DFT results

crystal, space group, system, theory, remark, result
diamond-cubic germanium, -, "pair made of an Al substitutional and interstitial F, defect charge -2, lattice constants taken from experiment", r2SCAN, such values missed their lab check; one k-point can split like atoms by about 0.3 eV, "mean initial-state Ge 2p binding energy shift of 3 atoms at 2.5 Å from the defect centre, relative to the pristine crystal -1.13 eV; mean initial-state Ge 2p binding energy shift of 3 atoms at 3.1 Å from the defect centre, relative to the pristine crystal -0.50 eV; Ge 2p EB(defective) − EB(pristine) in the initial-state picture for an atom 3.5 Å from the defect centre -0.89 eV; mean initial-state Ge 2p binding energy shift of 3 atoms at 3.6 Å from the defect centre, relative to the pristine crystal -0.41 eV; mean initial-state Ge 2p binding energy shift of 5 atoms at 4.3 Å from the defect centre, relative to the pristine crystal -0.47 eV"
"OH/H-terminated Si(100)-(2×1) (one of each per dimer, all OH on the same side of the dimer row)", -, "band of the Si-H stretch of SiH bonded to three Si (2 modes per cell) at the reacting site after the step O-H* + MoO2Cl2 → O-MoO2Cl* + HCl, cell area 1.2 nm²", PBEsol, not checked against measurements; the product may have lower forms, IR intensity per cell with the field normal to the surface 15 km/mol
the gas-phase ion-pair formation e⁻ + C2H3F → CHF=CH⁺ (rearranged) + H⁻ + e⁻, -, parent molecule: fluoroethylene, r2SCAN-D4//ωB97X-D3(BJ), not checked against measurements, 0 K thermochemical threshold energy 12.73 eV
a-Al2O3 slab with 7.2 surface OH per nm², -, "reaction C3H9Si* + H2 → C3H10Si + H* at a full inhibitor layer of hexamethyldisilazane (bound by SiMe3(NHSiMe3) + H* → SiC3H9* + SiC3H11N; 2.7 per nm²), 1.11 nm² supercell", HSE06-D3(BJ)//r2SCAN+rVV10, r2SCAN+rVV10 missed its lab check on layers' densities and losses; one patch of a glass that a learned potential made; the slab has a lower form, "activation energy Ea referenced to the adsorbed state 2.15 eV; apparent barrier (transition state vs. separated reactants) 2.08 eV; reaction energy from the separated reactants to the adsorbed products 0.98 eV; reaction energy from the separated reactants to the separated products 1.39 eV; byproduct desorption energy, E_des 0.40 eV"
hydrogenated amorphous silicon carbide (SiC:H) with 42% H (modelled as Si40C44H60), -, one H2O molecule, r2SCAN+rVV10, "not checked against measurements; the glass is a bond-switching model; in some cells a lower path may be missing, or what the saddle joins is unconfirmed, or the barrier is only a lower bound for its path", "median activation energy of permeability for 5 model cells (peak of the lowest-barrier path across the glass, gas-phase reference) 0.95 eV; activation energy for permeation with ZPE correction (peak of the most favourable route through the glass, measured from the free gas, median across 5 cells) 1.06 eV; median Ea for diffusion (highest transition state on the easiest route through the glass vs. the most stable site, n = 5 cells) 1.43 eV; ZPE-corrected Ea for diffusion (energy maximum on the lowest-barrier route through the amorphous solid, relative to the deepest site, median of 5 cells) 1.50 eV"
monoclinic hafnium oxide, No. 14, "interstitial Ru, spin-polarized, total moment 0 μB at charge state 0 and 1 μB at charge state -1, not the lowest-energy structure but a metastable one at charge state 0", DD-r2SCAN, "a lower electronic state was found; one charge is never the lowest (negative U); from an extrapolated curve; such barriers missed their lab check, and real ones can be far lower", "classical electron trapping barrier from configuration-coordinate potential energy curves, defect charge 0 before capture 0.00 eV"
amorphous indium gallium zinc oxide (In:Ga:Zn = 5:1:6 in atomic ratio) with interstitial hydrogen, -, "sample #5, 162 atoms", HSE06, a learned potential made the glass; not checked against measurements; the RPA puts such levels lower in energy, charge transition level ε(+1/-1) below the CBM using the lowest-energy site of each charge state (-1 state restricted to the hydride) -0.84 eV
"aqueous conversion of [MoF4(H2O)2] (octahedral, triplet) to [MoF4(H2O)2] (octahedral, singlet)", -, -, LC-ωPBE-D3(BJ)/SMD//B3LYP-D4 with no outer waters, not checked against measurements; a structure keeps a stray imaginary mode, ΔG°(25 °C) 85.1 kJ/mol
Al(CH3)Cl* dissociation into AlCl* and CH3* on Mo(110), -, -, r2SCAN+rVV10//rev-vdW-DF2, the same calculation in rev-vdW-DF2 missed its lab check; a pose with a barely broken bond is lower, energy barrier for the surface reaction from the adsorbed initial state 0.28 eV
bare Cu(111), -, "(cyclopentadienyl)tris(dimethylamido)hafnium adsorbed on a full inhibitor layer of diethyl sulfide (bound by Et2S → C4H9S* + ½ H2; 2.7 per nm²), 1.48 nm² cell, gas at 10 Pa", transition-state theory on optB88-vdW//r2SCAN+rVV10, not checked against measurements; with estimated vibrations, "log10(equilibrium coverage) of the molecularly adsorbed species at 250 °C, as a fraction of sites and with reactions neglected -7.0"
unsupported 7-cation-layer ZrO2 (011) slab cleaved from the centrosymmetric orthorhombic Pbcn phase, -, "indices based on a 5.0 × 5.6 × 5.2 Å unit cell, bare surfaces", one-shot HSE06 on r2SCAN+rVV10 orbitals and geometries, "not checked against measurements; the Pbcn crystal isn't quite a minimum; the film left that phase as it relaxed, and what it became depends on the search; the k-mesh can miss a band edge", ionization energy averaged over both surfaces 7.50 eV; χ (mean of both faces) 1.79 eV; computed band-gap energy (counting any surface states) 5.7 eV
gaseous SbCl3(OH2)⁺, -, "doublet, cation of: aquatrichloroantimony", ωB97X-D3(BJ), -, largest chlorine–antimony–oxygen bond angle 159 deg